Calculated properties

Crystal, Space group, Case, Theory, Remark, Result, lab value
Hf2PtGa2, C2/m, -, GGA-PBEsol, -, V/N 17.6 Å^3/atom, -
Co3CuAl2(11-20), P3m1, 7.8 Å film, PET-OMat-S (machine-learned potential), -, surface energy per unit area 1.68 J m-2, -
Zn4SiGe3O12, Cm, -, GGA-PBEsol, -, formation enthalpy -1.78 eV per atom, -
monoclinic ZnAs2, -, "Cd_Zn (site 1 of 2), 1 in 16", HSE12, -, calculated widest gap in the density of states around E_F 1.071 eV; calculated HOMO-LUMO gap 1.071 eV, undoped ZnAs2 (P21/c): band gap = 0.9 eV (298 K)
Cu4BiP10, R3m, "neutral O_i, 30-atom cell", r²SCAN, -, maximum host-atom displacement 0.855 Å, -
Ta2CSeTe, P3m1, "Si_C, 1 in 7", MVS, -, density of states within about 0.4 eV of the Fermi energy 0.236 states/eV per atom, -
ScRu2CoGa4, R-3m, -, GGA-PBEsol, -, density of states within about 0.2 eV of the Fermi energy 0.340 states/eV per atom; isotropic shear modulus μ (Hill approximation) 58.14 GPa; polycrystalline Young's modulus (Hill) 155.7 GPa; second-order elastic constant C11 270.4 GPa; second-order elastic constant C12 146.3 GPa; second-order elastic constant C13 110.3 GPa, -
TaNb4Mo5(110), P4/mmm, 6.8 Å film, r²SCAN, -, density of states within about 0.2 eV of the Fermi energy 1.113 states/eV per atom, -
Ge9Si5, Imm2, "Al substituting for Ge (site 1 of 9), 1 in 18", GGA-PBEsol, -, energy of substitution 0.61 eV, -
Ca5As4P4, C2/m, "neutral Va_As, 26-atom cell", GGA-PBEsol, -, calculated widest gap in the density of states around E_F 0.628 eV; calculated HOMO-LUMO gap 0.000 eV, -
Cr3Si4, I4/mmm, -, PBEsol+DMFT, -, long-time d-shell moment in the paramagnet (maximum over sites) 0.164 μB; maximum equal-time d-shell moment 1.889 μB, -
Sn2S3Te, P1, -, HSE06+D3(BJ), -, density of states within about 0.4 eV of the Fermi energy 0.106 states/eV per atom, -
CaAlF6, Fm-3m, -, r²SCAN, -, density of states within about 0.4 eV of the Fermi energy 1.057 states/eV per atom, -
Ga2Al2PAs3, Cm, "neutral Va_As (site 4 of 4), 32-atom cell", DFT-LDA, -, calculated HOMO-LUMO gap 0.000 eV, -
YZrBi, I4/mmm, -, vdW-DF3-opt2, -, density of states within about 0.4 eV of the Fermi energy 0.971 states/eV per atom, -
NiGe, P4/nmm, "Pt_Ni, 1 in 16", r²SCAN, -, energy of substitution -0.25 eV, -
TiTaNbIr(110), F-43m, 13.4 Å film, MS-B86bl, -, density of states within about 0.2 eV of the Fermi energy 0.885 states/eV per atom, -
TaCrAlC, P-6m2, "(11-20) surface, 6.0 Å film", r²SCAN, -, net spin moment 0.57 μB/atom, -
arsenopyrite-type FeAsSe(010), -, 8.7 Å film, HISS, -, CBM depth below vacuum 4.53 eV, -
MoIr2, -, "(001) film, about 11 Å thick ({0001} on the underlying hexagonal axes)", TM, -, density of states within about 0.2 eV of the Fermi energy 0.892 states/eV per atom, -
Ba2AgZn3In4, P-4m2, "neutral Ba-on-In antisite (site 2 of 3), 30-atom cell, from the pure elements", GGA-PBEsol, doubtful, formation enthalpy 0.88 eV, -
AuCu2Sn4, R-3m, "(10-11) surface, 11.2 Å film", GGA-PBEsol, -, workfunction 4.25 eV, -
BaPtAuBiSb, P2_1/m, -, v2-sregTM, -, density of states within about 0.2 eV of the Fermi energy 0.357 states/eV per atom, -
Pd5Al3, P6_3/mcm, "neutral Al_i, 32-atom cell, Al-rich", GGA-PBEsol, -, formation enthalpy -1.14 eV, -
Ti8C5, R-3m, "Zr_Ti (4-fold site), 12.5% Zr", r²SCAN, -, unit cell dimension a 6.212 Å; c-axis lattice parameter 15.11 Å; mean dopant-site bond length (CN = 4) 2.272 Å; relative change in mean atomic volume 4.054 %, -
WMoGe2(11-20), P-6m2, 7.9 Å film, r²SCAN, -, density of states within about 0.2 eV of the Fermi energy 0.250 states/eV per atom, -
Ga3Al2P5(100), C2, 8.6 Å film, HSE, -, calculated E_gap 1.84 eV, -
AuCuIn2Te4, I-4, "Cd_In (site 1 of 2), 25% Cd", vdW-DF3-opt2, -, calculated HOMO-LUMO gap 0.000 eV, -
HfVO4, P2_1/c, -, CHGNet 0.3.0 (machine-learned potential), -, isotropic shear modulus μ (Hill approximation) 55.91 GPa; polycrystalline Young's modulus (Hill) 153.1 GPa; Poisson's ratio (Hill) 0.369; aggregate compressional wave velocity V_P 6.021 km s⁻¹; polycrystalline transverse sound velocity 2.743 km s⁻¹; Θ_D (elastic) 414.8 K, -
CdHg5STe5, Cm, "neutral Te_Hg (site 2 of 5), 36-atom cell, from the pure elements", r2SCAN+D3(BJ)-ATM, doubtful: it includes the strain energy of another functional's geometry, formation enthalpy 1.55 eV, -
Ti2ZnO, Cmcm, -, DFT-LDA, -, density of states within about 0.2 eV of the Fermi energy 0.746 states/eV per atom, -
SrMgBiI, R-3m, -, SCAN, -, conduction-band effective mass 0.35 m₀, -